We ran r2SCAN meta-GGA on cobalt indium germanide (Co<sub>4</sub>InGe<sub>6</sub>) [I-42m, #121] and found that its shear modulus G is 69 GPa and its Young's modulus E is 178 GPa.
We ran r2SCAN meta-GGA on intermetallic Fe<sub>5</sub>Pd [Cmmm, #65] and found that its shear modulus G is 58 GPa and its Young's modulus E is 156 GPa.
When ScS [P63/mmc] is calculated with r2SCAN meta-GGA, the shear modulus G is 65 GPa and the Young's modulus E is 163 GPa.
When intermetallic Ti<sub>2</sub>Cu<sub>3</sub> [I4/mmm, #139] is calculated with r2SCAN meta-GGA, the shear modulus G is 54 GPa and the Young's modulus E is 145 GPa.
We ran r2SCAN meta-GGA on zirconium niobium nitride (ZrNb<sub>3</sub>N<sub>6</sub>) [P2<sub>1</sub>/m, #11] and found that its shear modulus G is 129 GPa and its Young's modulus E is 333 GPa.
We ran r2SCAN meta-GGA on CaAg3In2 [C2/m] and found that its shear modulus G is 21 GPa and its Young's modulus E is 57 GPa.
We ran r2SCAN meta-GGA on indium aluminum nitride (InAl<sub>2</sub>N<sub>3</sub>) [P6<sub>3</sub>mc, #186] and found that its shear modulus G is 93 GPa and its Young's modulus E is 238 GPa.
When Bi<sub>16</sub>Ge<sub>16</sub>IrTe<sub>47</sub> [Cm, #8] is calculated with r2SCAN+rVV10, the shear modulus G is 13 GPa and the Young's modulus E is 33 GPa.
When yttrium hafnium oxide (Y<sub>3</sub>HfO<sub>6</sub>) [P2<sub>1</sub>/m, #11] is calculated with DFT (PBEsol), the shear modulus G is 49 GPa and the Young's modulus E is 133 GPa.
When cubic antiperovskite Ba3SbN [Pm-3m] is calculated with r2SCAN meta-GGA, the shear modulus G is 29 GPa and the Young's modulus E is 71 GPa.
We ran r2SCAN meta-GGA on lanthanum palladium germanide (La<sub>2</sub>Pd<sub>5</sub>Ge<sub>2</sub>) [R-3m, #166] and found that its shear modulus G is 29 GPa and its Young's modulus E is 80 GPa.
As measured, Fe2O3 (R-3c) has a shear modulus of 95.2 GPa (hematite, isotropic polycrystalline average) and a Young's modulus of 200 GPa (hematite, approximate). We ran r2SCAN+U+rVV10 on alpha-Fe2O3 [R-3c] and found that its shear modulus G is 94 GPa and its Young's modulus E is 247 GPa.
When intermetallic Mg<sub>7</sub>Ga [P-6m2, #187] is calculated with r2SCAN meta-GGA, the shear modulus G is 20 GPa and the Young's modulus E is 52 GPa.
When intermetallic Mn<sub>5</sub>Co<sub>3</sub> [P4/mmm, #123] is calculated with r2SCAN meta-GGA, the shear modulus G is 91 GPa and the Young's modulus E is 223 GPa.
When yttrium ruthenium silicide (YRuSi) [Pnma, #62] is calculated with r2SCAN meta-GGA, the shear modulus G is 56 GPa and the Young's modulus E is 149 GPa.
When intermetallic CaAg<sub>2</sub>Cd<sub>9</sub> [I4<sub>1</sub>/amd, #141] is calculated with r2SCAN meta-GGA, the shear modulus G is 19 GPa and the Young's modulus E is 51 GPa.
We ran r2SCAN meta-GGA on Ca16Sn15AsO48 [P-1] and found that its shear modulus G is 88 GPa and its Young's modulus E is 225 GPa.
We ran r2SCAN+rVV10 on yttrium gallium sulfide (Y<sub>6</sub>GaS<sub>5</sub>) [C2/m, #12] and found that its shear modulus G is 58 GPa and its Young's modulus E is 142 GPa.
We ran r2SCAN meta-GGA on CuGeAsS [R3m, #160] and found that its shear modulus G is 40 GPa and its Young's modulus E is 102 GPa.
We ran r2SCAN meta-GGA on half-Heusler CuMgSb and found that its shear modulus G is 44 GPa and its Young's modulus E is 110 GPa.
We ran r2SCAN meta-GGA on TbNi₃Cu₂ [P6/mmm, No. 191] and found that its shear modulus G is 67 GPa and its Young's modulus E is 176 GPa.
We ran r2SCAN meta-GGA on titanium niobium nitride (TiNbN<sub>2</sub>) [P6<sub>3</sub>/mmc, #194] and found that its shear modulus G is 182 GPa and its Young's modulus E is 455 GPa.
When GaSb<sub>2</sub>Te<sub>2</sub>Cl<sub>4</sub> [P-1, #2] is calculated with r2SCAN+rVV10, the shear modulus G is 6 GPa and the Young's modulus E is 16 GPa.
When double perovskite OsNiCa<sub>2</sub>O<sub>6</sub> is calculated with r2SCAN meta-GGA, the shear modulus G is 60 GPa and the Young's modulus E is 160 GPa.